Computed values

Crystal & Functional & Remark & Result \\
\hline
CH$_2$CCHCH* dissociation to CHCHCCH* + H* at the (10-15) surface of ruthenium & harmonic transition-state theory on rev-vdW-DF2 & this method missed its lab check on barriers & log10 k$_{fwd}$ (s⁻¹) at 200 °C 8.9; log10 k$_{fwd}$ (s⁻¹) at 300 °C 9.6; log10 k$_{fwd}$ (s⁻¹) at 400 °C 10.1; log10 of the reverse reaction rate per site in s⁻¹ at unit coverages and 300 °C 5.7 \\
MoO$_2$(CH$_3$)Br* → MoO$_2$Br* + CH$_3$* on Mo(111) & harmonic transition-state theory on RPBE//rev-vdW-DF2 & - & log10 k$_{fwd}$ (s⁻¹) at 200 °C 12.7; log10 k$_{fwd}$ (s⁻¹) at 300 °C 12.8; log10 k$_{fwd}$ (s⁻¹) at 400 °C 12.8; log10 of the reverse reaction rate per site in s⁻¹ at unit coverages and 300 °C 8.9 \\
the reaction CHCCHCO* → CHCCH* + CO* on Rh(111) & harmonic transition-state theory on RPBE//rev-vdW-DF2 & - & log10 k$_{fwd}$ (s⁻¹) at 200 °C 8.9; log10 k$_{fwd}$ (s⁻¹) at 300 °C 9.8; log10 k$_{fwd}$ (s⁻¹) at 400 °C 10.5; log10 of the reverse reaction rate per site in s⁻¹ at unit coverages and 300 °C 0.8; log10 of the fraction of gas-phase collisions with the surface that lead to reaction at 300 °C 0.0 \\
decomposition of adsorbed CNH to adsorbed NH and adsorbed atomic carbon on the Ir(111) surface & harmonic transition-state theory on RPBE//rev-vdW-DF2 & - & log10 k$_{fwd}$ (s⁻¹) at 200 °C -12.0; log10 k$_{fwd}$ (s⁻¹) at 300 °C -8.0; log10 k$_{fwd}$ (s⁻¹) at 400 °C -5.2; log10 of the reverse reaction rate per site in s⁻¹ at unit coverages and 300 °C -4.8 \\
surface reaction NH$_3$* + O* ⟶ NH$_2$* + OH* on the Al/Ni-terminated NiAl(110) slab & harmonic transition-state theory on r2SCAN+rVV10//rev-vdW-DF2 & the same calculation in rev-vdW-DF2 missed its lab check on barriers & lg(k$_f$/s⁻¹) at 200 °C, site-normalised, unit coverages 4.3; lg(k$_f$/s⁻¹) at 300 °C, site-normalised, unit coverages 5.6; lg(k$_f$/s⁻¹) at 400 °C, site-normalised, unit coverages 6.5; log10 of the reverse reaction rate per site in s⁻¹ at unit coverages and 300 °C 10.5 \\
dissociation step *Hf(NH$_2$)Cl → *HfCl + *NH$_2$ on the (100) facet of HfN terminated by both Hf and N & harmonic transition-state theory on r2SCAN+rVV10//rev-vdW-DF2 & the same calculation in rev-vdW-DF2 missed its lab check on barriers; the program warned about an electronic state & log10 k$_{fwd}$ (s⁻¹) at 200 °C -4.6; log10 k$_{fwd}$ (s⁻¹) at 300 °C -1.6; log10 k$_{fwd}$ (s⁻¹) at 400 °C 0.6; log10 of the reverse reaction rate per site in s⁻¹ at unit coverages and 300 °C 10.5 \\
the reaction (CH3)3CNH2* → CH3C(CH2)(CH3)NH2* + H* on W(110) & harmonic transition-state theory on rev-vdW-DF2 & this method missed its lab check on barriers & log10 k$_{fwd}$ (s⁻¹) at 200 °C 7.3; log10 k$_{fwd}$ (s⁻¹) at 300 °C 8.1; log10 k$_{fwd}$ (s⁻¹) at 400 °C 8.7; log10 of the reverse reaction rate per site in s⁻¹ at unit coverages and 300 °C 2.3; log10 of the fraction of gas-phase collisions with the surface that lead to reaction at 300 °C 0.0 \\
elementary step SiCl$_3$OCH(CH$_3$)$_2$* → SiCl$_2$OCH(CH$_3$)$_2$* + Cl* over the silicon-terminated (021) facet of C49-phase TiSi$_2$ (axis convention a < c < b) & harmonic transition-state theory on RPBE//rev-vdW-DF2 & the saddle is mainly another motion than the bond's breaking; the reactant is unbound in this method, so this means little & log10 k$_{fwd}$ (s⁻¹) at 200 °C 0.2; log10 k$_{fwd}$ (s⁻¹) at 300 °C 2.2; log10 k$_{fwd}$ (s⁻¹) at 400 °C 3.7 \\